Calculated properties

With HISS, we obtain for an O vacancy near the interface of amorphous Al2O3 on amorphous InGaZnO4 (0.4 Å into the amorphous Al2O3 from interface 2, total charge +2, reaction: H in the O vacancy + H on a nearby anion → the vacancy + H2) (remark: one path at one site in one model; not checked against measurements) a ΔE‡ (forward) of 1.66 eV, a reverse barrier of 0.16 eV and a reaction energy (negative = exothermic) of 1.50 eV. Calculations on a regular Si-N bond near the interface of nitrided SiO2 on 4H-SiC(11-20) (0.8 Å into the 4H-SiC from interface 1, total charge 0, reaction: among the atoms of Si-N + H2O, a step that breaks Si-O and O-H and forms Si-O, Si-O and N-H) with hybrid DFT (HSE06) (remark: one path at one site in one model; a more direct path may be much lower; not checked against measurements) yield a ΔE‡ (forward) of 1.86 eV and a reverse barrier of 1.33 eV. With HISS, we obtain for vacant O site near the boundary between non-crystalline SiO₂ and non-crystalline InGaZnO₄ (1.3 Å into the amorphous InGaZnO4 from interface 1, total charge +2, reaction: H in the O vacancy + H on a nearby anion → the vacancy + H2) (remark: one path at one site in one model; not checked against measurements) a ΔE‡ (forward) of 0.68 eV, a reverse barrier of 0.18 eV and a reaction energy (negative = exothermic) of 0.50 eV. Calculations on a Si dangling bond (backed by two Si and one Ge, a centre of the Pb family) near the interface of SiO₂ on biaxially strained Si₀.₇₅Ge₀.₂₅(001) (in-plane lattice constant of Si) (0.9 Å into the Si0.75Ge0.25 from interface 1, total charge 0, reaction: Si-H + H′2 → Si-H′ + HH′) with HISS (remark: one path at one site in one model; the same calculation in HSE06 missed its lab check) yield a ΔE‡ (forward) of 2.71 eV, a reverse barrier of 2.61 eV and a reaction energy (negative = exothermic) of 0.10 eV. Calculations on silicon dangling bond with two N neighbors and one O neighbor, near the interface between Si(001) and Si₄O₅N₂ (1.9 Å into the amorphous Si4O5N2 from interface 1, total charge 0, reaction: Si• + H2O → Si-OH + H) with hybrid DFT (HSE06) (remark: one path at one site in one model; an end point may not be fully relaxed; more than one step, with one saddle converged; the path dips below its start; not checked against measurements) yield a ΔE‡ (forward) of 0.64 eV. Calculations on an ordinary bond between two Si atoms close to where nitrided SiO₂ meets the (001) face of silicon (1.2 Å into the Si from interface 1, total charge 0, reaction: Si-Si + HCl → Si-Cl + H-Si) with DFT (r2SCAN) (remark: one path at one site in one model; a route with other bond changes is lower; more than one step, with one saddle converged; not checked against measurements) yield a ΔE‡ (forward) of 1.61 eV and a reverse barrier of 1.61 eV. With hybrid DFT (HSE06), we obtain for a Si dangling bond (backed by two Si and one O) near the interface of La-doped HfO2/SiO2 on Si(001) (0.4 Å into the Si from interface 4, the lower (001) face of Si against SiO2, total charge 0, reaction: Si• + H2 → Si-H + H) (remark: one path at one site in one model; the released atom ends up bonded, not free; this method missed its lab check) a ΔE‡ (forward) of 1.05 eV, a reverse barrier of 1.57 eV and a reaction energy (negative = exothermic) of -0.53 eV. Calculations on a threefold-coordinated As with a dangling bond, bonded to one As, one Ga and one In, near the interface of Al₂O₃ on the As-terminated In₀.₅Ga₀.₅As(001) surface (1.3 Å into the In0.5Ga0.5As from interface 1, the upper As-terminated (001) face of In0.5Ga0.5As against Al2O3, total charge +1, reaction: As-H + H in a bond of the channel → bare As + H2) with HISS (remark: one path at one site in one model; the bonds that change differ from those named; the reactants have a lower arrangement; a lower spin state wasn't relaxed; not checked against measurements) yield a ΔE‡ (forward) of 2.14 eV and a reaction energy (negative = exothermic) of 1.26 eV. Calculations on vacant O site near the boundary between non-crystalline Al₂O₃ and non-crystalline In₃GaZn₂O₈ (5.2 Å into the amorphous Al2O3 from interface 1, total charge +2, reaction: H in the O vacancy + H on a nearby anion → the vacancy + H2) with hybrid DFT (HSE06) (remark: one path at one site in one model; an end point may not be fully relaxed; may include a change elsewhere in the stack; the path dips below its start; not checked against measurements) yield a ΔE‡ (forward) of 2.11 eV and a reaction energy (negative = exothermic) of 1.01 eV. With DFT (r2SCAN), we obtain for an O vacancy near the interface of amorphous HfO2 on amorphous InGaZn4O7 (6.7 Å into the amorphous InGaZn4O7 from interface 1, total charge +2, reaction: H in the O vacancy + H on a nearby anion → the vacancy + H2) (remark: one path at one site in one model; an end point may not be fully relaxed; may include a change elsewhere in the stack; the reactants have a lower arrangement; not checked against measurements) a ΔE‡ (forward) of 0.41 eV and a reaction energy (negative = exothermic) of 0.04 eV. Calculations on a Si dangling orbital (•Si≡Ge2Si) in the near-interface region of HfO₂/SiO₂ on (001)-oriented Si₀.₇₅Ge₀.₂₅ strained to the Si lattice (0.6 Å into the Si0.75Ge0.25 from interface 4, the lower (001) face of Si0.75Ge0.25 against SiO2, total charge 0, reaction: Si-H + HF → Si-F + H2) with r2SCAN+rVV10 (remark: one path at one site in one model; not checked against measurements) yield a ΔE‡ (forward) of 1.64 eV. Calculations on vacant O site near the boundary between non-crystalline HfO₂ and non-crystalline SiO₂ (5.5 Å into the amorphous HfO2 from interface 1, total charge +1, reaction: H in the O vacancy → the vacancy + H on a nearby anion) with hybrid DFT (HSE06) (remark: one path at one site in one model; not checked against measurements) yield a ΔE‡ (forward) of 2.84 eV. Calculations on a near-interface Ga dangling bond backed by three N, Si₃N₄ on the polar faces of GaN (0.6 Å into the GaN from interface 1, the Ga face, (0001), of GaN against Si3N4, total charge +1, reaction: Ga-H + H on an anion → bare Ga + H2) with DFT (r2SCAN) (remark: one path at one site in one model; not checked against measurements) yield a ΔE‡ (forward) of 0.27 eV, a reverse barrier of 0.91 eV and a reaction energy (negative = exothermic) of -0.64 eV. With HISS, we obtain for vacant O site near the boundary between non-crystalline Hf₀.₅Zr₀.₅O₂ and non-crystalline SiO₂ (1.2 Å into the amorphous Hf0.5Zr0.5O2 from interface 1, total charge +1, reaction: H in the O vacancy → the vacancy + H on a nearby anion) (remark: one path at one site in one model; not checked against measurements) a ΔE‡ (forward) of 3.08 eV, a reverse barrier of 0.56 eV and a reaction energy (negative = exothermic) of 2.52 eV. Calculations on an N dangling bond (backed by two Si) near the interface of Si3N4 on Si(001) (3.3 Å into the amorphous Si3N4 from interface 1, total charge 0, reaction: N-H + H′2 → N-H′ + HH′) with r2SCAN+rVV10 (remark: one path at one site in one model; not checked against measurements) yield a ΔE‡ (forward) of 2.89 eV, a reverse barrier of 3.19 eV and a reaction energy (negative = exothermic) of -0.31 eV. Calculations on a regular Si-O bond near the interface of SiO2 on the polar faces of GaN (1.3 Å into the amorphous SiO2 from interface 1, the Ga face, (0001), of GaN against SiO2, total charge 0, reaction: among the atoms of Si-O + H2, a step that breaks Ga-O and H-H and forms Ga-H and O-H) with hybrid DFT (HSE06) (remark: one path at one site in one model; a more direct path may be much lower; not checked against measurements) yield a ΔE‡ (forward) of 2.58 eV and a reverse barrier of 2.46 eV.